First-principles data

* gaseous GaC9F6H16NO2, the monomer of Ga2(C7H10F6NO2)2(Me)4 (C7H10F6NO2 has SMILES COCCNCC([O-])(C(F)(F)F)C(F)(F)F), from the crystal with space group P21/c, 2 formula units per primitive cell, hypothetical packing copied from the In analogue: rev-vdW-DF2 (remark: the molecule's bonds changed as the crystal relaxed, so its structure may be wrong) harmonic frequency of the softest vibrational mode 24 cm^-1
* gaseous AlC8H22N3, the monomer of Al2(NHtBu)2(NMe2)4, from the crystal with space group P21/c, 2 formula units per primitive cell: rev-vdW-DF2 harmonic frequency of the softest vibrational mode 39 cm^-1